First-principles data

Q: What does LDA + Kubo-Greenwood on PBEsol geometries give for a-Ti36Al54C10 (prepared by melt quenching, static atoms) (remark: the same calculation in r2SCAN missed its lab check on glasses; some light atoms bonded to each other; a learned potential made the glass)?
A: The ρ(T → 0) is 186 μΩ-cm.

Task: estimate the LDA + Kubo-Greenwood on PBEsol geometries result for randomly placed interstitial N atoms in CuAl2 (space group I4/mcm) (2.9 per 100 lattice sites, atoms at rest, averaged over directions) (remark: not checked against measurements).
Answer: residual (zero-temperature) resistivity 25.7 μΩ-cm and ratio of residual resistivity ρ0 to defect content 9.0 μΩ cm per % of sites

Q: What does LDA + Kubo-Greenwood on PBEsol geometries give for Al randomly substituted for Cu in Al1 Cu1 (space group C2/m, #12) (c = 3.0/100 per lattice site, or 6% relative to Cu sites only, static ions, directional average) (remark: not checked against measurements; the extrapolation to zero broadening is over 20% unsure)?
A: The residual (zero-temperature) resistivity is 8.3 μΩ-cm and the ratio of residual resistivity ρ0 to defect content is 2.8 μΩ cm per % of sites.

Q: What does LDA + Kubo-Greenwood on PBEsol geometries give for P randomly substituted for Si in NiSi (nickel monosilicide) (space group Pnma, #62) (c = 3.1/100 per lattice site, or 6% relative to Si sites only, static ions, directional average) (remark: not checked against measurements; the extrapolation to zero broadening is over 20% unsure)?
A: The residual (zero-temperature) resistivity is 7.1 μΩ-cm and the ratio of residual resistivity ρ0 to defect content is 2.3 μΩ cm per % of sites.

Q: What does r²SCAN + Kubo-Greenwood on PBEsol geometries give for randomly placed Al atoms on Ta sites in TaC (space group Fm-3m) (12.0 per 100 lattice sites, or 24% of the Ta sites, atoms at rest, averaged over directions) (remark: not checked against measurements)?
A: The residual (zero-temperature) resistivity is 48.4 μΩ-cm and the ratio of residual resistivity ρ0 to defect content is 4.0 μΩ cm per % of sites.

Task: estimate the LDA + Kubo-Greenwood on PBEsol geometries result for randomly placed Ru vacancies in RuSi (space group Pm-3m) (6.1 per 100 lattice sites, or 12% of the Ru sites, atoms at rest, averaged over directions) (remark: not checked against measurements).
Answer: residual (zero-temperature) resistivity 38.9 μΩ-cm and ratio of residual resistivity ρ0 to defect content 6.3 μΩ cm per % of sites

Task: estimate the r²SCAN + Kubo-Greenwood on PBEsol geometries result for V randomly substituted for Al in Al3V (vanadium trialuminide) (space group I4/mmm, #139) (D022 structure, 6.2 per 100 lattice sites, or 8% of the Al sites, begun with parallel moments, atoms at rest, averaged over directions, two spin channels in parallel) (remark: not checked against measurements; spin mixing could raise it; unreliable and perhaps mostly an artifact, as the method gives even the perfect crystal a sizable resistivity; the host has few or slow carriers, so it may be off severalfold; some moments ended antiparallel, which may not be the lowest order; this functional tends to overestimate metals' moments).
Answer: residual (zero-temperature) resistivity 406 μΩ-cm and ratio of residual resistivity ρ0 to defect content 65 μΩ cm per % of sites

Q: What does PBEsol + Kubo-Greenwood give for a-PtAl (prepared by melt quenching, static atoms) (remark: the same calculation in r2SCAN missed its lab check on glasses; a learned potential made the glass)?
A: The ρ(T → 0) is 132 μΩ-cm.

Task: estimate the r²SCAN + Kubo-Greenwood on PBEsol geometries result for Si randomly substituted for V in VSi2 (vanadium disilicide) (space group P6_222, #180) (c = 3.2/100 per lattice site, or 10% relative to V sites only, static ions, directional average) (remark: not checked against measurements; the host has few or slow carriers, so it may be off severalfold).
Answer: residual (zero-temperature) resistivity 158 μΩ-cm and ratio of residual resistivity ρ0 to defect content 50 μΩ cm per % of sites

Q: What does r²SCAN + Kubo-Greenwood on PBEsol geometries give for C atoms dispersed at random in the lattice interstices of Ru (elemental ruthenium) (space group P6_3/mmc, #194) (defect-to-lattice-site ratio 12.0:100, frozen ions, orientationally averaged) (remark: not checked against measurements)?
A: The residual (zero-temperature) resistivity is 40.7 μΩ-cm and the ratio of residual resistivity ρ0 to defect content is 3.4 μΩ cm per % of sites.

Task: estimate the PBEsol + Kubo-Greenwood result for randomly placed Ru atoms on Rh sites in RhAl (space group Pm-3m) (6.1 per 100 lattice sites, or 12% of the Rh sites, atoms at rest, averaged over directions) (remark: not checked against measurements; over 15% unsure, as the sampled cells differ; the extrapolation to zero broadening is over 20% unsure).
Answer: residual (zero-temperature) resistivity 9.2 μΩ-cm and ratio of residual resistivity ρ0 to defect content 1.5 μΩ cm per % of sites

Task: estimate the PBEsol + Kubo-Greenwood result for a-Cu80Si20 (prepared by melt quenching, static atoms) (remark: the same calculation in r2SCAN missed its lab check on glasses; over 15% unsure, as the sampled cells differ; a learned potential made the glass).
Answer: ρ(T → 0) 89.2 μΩ-cm

Task: estimate the LDA + Kubo-Greenwood on PBEsol geometries result for Si randomly substituted for Ta in TaN (tantalum(III) nitride) (space group P-6m2, #187) (c = 11.8/100 per lattice site, or 24% relative to Ta sites only, static ions, directional average) (remark: not checked against measurements; unreliable and perhaps mostly an artifact, as the method gives even the perfect crystal a sizable resistivity; the host has few or slow carriers, so it may be off severalfold; many defects may have changed form on relaxing).
Answer: residual (zero-temperature) resistivity 532 μΩ-cm and ratio of residual resistivity ρ0 to defect content 45 μΩ cm per % of sites

Q: What does LDA + Kubo-Greenwood on PBEsol geometries give for a-LiAl (prepared by melt quenching, static atoms) (remark: the same calculation in r2SCAN missed its lab check on glasses; a learned potential made the glass)?
A: The ρ(T → 0) is 138 μΩ-cm.

Task: estimate the LDA + Kubo-Greenwood on PBEsol geometries result for Ti randomly substituted for Si in TiSi2 (titanium disilicide) (space group Fddd, #70) (c = 11.9/100 per lattice site, or 18% relative to Si sites only, static ions, directional average) (remark: not checked against measurements; a cell changed shape, which a film might not allow).
Answer: residual (zero-temperature) resistivity 167 μΩ-cm and ratio of residual resistivity ρ0 to defect content 14 μΩ cm per % of sites

Q: What does r²SCAN + Kubo-Greenwood on PBEsol geometries give for randomly placed interstitial N atoms in W (space group Im-3m) (6.0 per 100 lattice sites, atoms at rest, averaged over directions) (remark: not checked against measurements; spin-orbit coupling, which is left out, would probably raise it)?
A: The residual (zero-temperature) resistivity is 44.3 μΩ-cm and the ratio of residual resistivity ρ0 to defect content is 7.4 μΩ cm per % of sites.

Task: estimate the LDA + Kubo-Greenwood on PBEsol geometries result for Al randomly substituted for Ir in Al1 Ir1 (space group Pm-3m, #221) (c = 2.8/100 per lattice site, or 6% relative to Ir sites only, static ions, directional average) (remark: not checked against measurements; over 15% unsure, as the sampled cells differ; the extrapolation to zero broadening is over 20% unsure; spin-orbit coupling, which is left out, would probably raise it).
Answer: residual (zero-temperature) resistivity 46.0 μΩ-cm and ratio of residual resistivity ρ0 to defect content 16 μΩ cm per % of sites

Task: estimate the PBEsol + Kubo-Greenwood result for H atoms dispersed at random in the lattice interstices of Cu (copper) (space group Fm-3m, #225) (defect-to-lattice-site ratio 2.9:100, frozen ions, orientationally averaged) (remark: not checked against measurements).
Answer: residual (zero-temperature) resistivity 3.5 μΩ-cm and ratio of residual resistivity ρ0 to defect content 1.2 μΩ cm per % of sites

Q: What does PBEsol + Kubo-Greenwood give for a-Ta30Al45N25 (prepared by melt quenching, static atoms) (remark: the same calculation in r2SCAN missed its lab check on glasses; a learned potential made the glass)?
A: The ρ(T → 0) is 242 μΩ-cm.

Task: estimate the LDA + Kubo-Greenwood on PBEsol geometries result for Lu lattice sites left vacant at random in LuSi (lutetium monosilicide) (space group Cmcm, #63) (c = 6.2/100 per lattice site, or 12% relative to Lu sites only, static ions, directional average) (remark: not checked against measurements).
Answer: residual (zero-temperature) resistivity 130 μΩ-cm and ratio of residual resistivity ρ0 to defect content 21 μΩ cm per % of sites

Q: What does PBEsol + Kubo-Greenwood give for a-Ti36W54N10 (prepared by melt quenching, static atoms) (remark: the same calculation in r2SCAN missed its lab check on glasses; its elements have begun to separate, so it may depend on the cell's size; a learned potential made the glass)?
A: The ρ(T → 0) is 139 μΩ-cm.

Q: What does LDA + Kubo-Greenwood on PBEsol geometries give for antisite mixing between the sublattices of Rh2 Si1 (space group Pnma, #62) (chemical long-range order 0.74 on a scale from 0 for random to 1 for ordered, stationary atoms, mean over directions) (remark: not checked against measurements; the perfect host distorts too)?
A: The residual (zero-temperature) resistivity is 144 μΩ-cm.

Task: estimate the LDA + Kubo-Greenwood on PBEsol geometries result for randomly placed P atoms on Si sites in CoSi2 (space group Fm-3m) (12.1 per 100 lattice sites, or 18% of the Si sites, atoms at rest, averaged over directions) (remark: not checked against measurements; the extrapolation to zero broadening is over 20% unsure).
Answer: residual (zero-temperature) resistivity 10.4 μΩ-cm and ratio of residual resistivity ρ0 to defect content 0.86 μΩ cm per % of sites

Q: What does PBEsol + Kubo-Greenwood give for Si lattice sites left vacant at random in Ti5Si3 (pentatitanium trisilicide) (space group P6_3/mcm, #193) (c = 6.2/100 per lattice site, or 17% relative to Si sites only, static ions, directional average) (remark: not checked against measurements; may be somewhat high, as the method gives the perfect crystal a resistivity too; the host has few or slow carriers, so it may be off severalfold; run without spin, though such a defect may be magnetic)?
A: The residual (zero-temperature) resistivity is 141 μΩ-cm and the ratio of residual resistivity ρ0 to defect content is 23 μΩ cm per % of sites.

Task: estimate the PBEsol + Kubo-Greenwood result for W lattice sites left vacant at random in W2N (ditungsten nitride) (space group I4_1/amd, #141) (c = 12.0/100 per lattice site, or 18% relative to W sites only, static ions, directional average) (remark: not checked against measurements).
Answer: residual (zero-temperature) resistivity 189 μΩ-cm and ratio of residual resistivity ρ0 to defect content 16 μΩ cm per % of sites

Task: estimate the PBEsol + Kubo-Greenwood result for randomly placed C atoms on Si sites in NiSi2 (space group Fm-3m) (2.9 per 100 lattice sites, or 4% of the Si sites, atoms at rest, averaged over directions) (remark: not checked against measurements; over 15% unsure, as the sampled cells differ; the extrapolation to zero broadening is over 20% unsure).
Answer: residual (zero-temperature) resistivity 21.4 μΩ-cm and ratio of residual resistivity ρ0 to defect content 7.4 μΩ cm per % of sites

Task: estimate the PBEsol + Kubo-Greenwood result for C atoms dispersed at random in the lattice interstices of NiAl (nickel monoaluminide) (space group Pm-3m, #221) (6.1 defects/100 lattice sites, MLIP-chosen starting site, stationary atoms, direction-averaged) (remark: not checked against measurements; the interstitials may not be on their most stable site; another site could change it twofold or more; many interstitials left their starting site).
Answer: residual (zero-temperature) resistivity 86.8 μΩ-cm and ratio of residual resistivity ρ0 to defect content 14 μΩ cm per % of sites

Task: estimate the r²SCAN + Kubo-Greenwood on PBEsol geometries result for Al randomly substituted for Au in Al1 Au1 (space group P2_1/m, #11) (c = 6.0/100 per lattice site, or 12% relative to Au sites only, static ions, directional average) (remark: not checked against measurements; the perfect host distorts too; a cell changed shape, which a film might not allow).
Answer: residual (zero-temperature) resistivity 32.8 μΩ-cm and ratio of residual resistivity ρ0 to defect content 5.5 μΩ cm per % of sites

Task: estimate the LDA + Kubo-Greenwood on PBEsol geometries result for randomly placed F atoms on Ru sites in RuAl (space group Pm-3m) (2.8 per 100 lattice sites, or 6% of the Ru sites, atoms at rest, averaged over directions) (remark: not checked against measurements; many defects may have changed form on relaxing).
Answer: residual (zero-temperature) resistivity 30.8 μΩ-cm and ratio of residual resistivity ρ0 to defect content 11 μΩ cm per % of sites

Task: estimate the PBEsol + Kubo-Greenwood result for Si randomly substituted for Os in OsSi (osmium monosilicide) (space group Pm-3m, #221) (c = 6.1/100 per lattice site, or 12% relative to Os sites only, static ions, directional average) (remark: not checked against measurements; spin-orbit coupling, which is left out, would probably raise it; many defects may have changed form on relaxing).
Answer: residual (zero-temperature) resistivity 63.3 μΩ-cm and ratio of residual resistivity ρ0 to defect content 10 μΩ cm per % of sites

Q: What does LDA + Kubo-Greenwood on PBEsol geometries give for Al randomly substituted for Zr in Al3Zr (zirconium trialuminide) (space group Pm-3m, #221) (c = 5.8/100 per lattice site, or 23% relative to Zr sites only, static ions, directional average) (remark: not checked against measurements)?
A: The residual (zero-temperature) resistivity is 60.2 μΩ-cm and the ratio of residual resistivity ρ0 to defect content is 10 μΩ cm per % of sites.

Task: estimate the r²SCAN + Kubo-Greenwood on PBEsol geometries result for randomly placed Si atoms on Ti sites in TiSi (space group Pnma) (3.1 per 100 lattice sites, or 6% of the Ti sites, atoms at rest, averaged over directions) (remark: not checked against measurements; may be somewhat high, as the method gives the perfect crystal a resistivity too; the host has few or slow carriers, so it may be off severalfold).
Answer: residual (zero-temperature) resistivity 138 μΩ-cm and ratio of residual resistivity ρ0 to defect content 44 μΩ cm per % of sites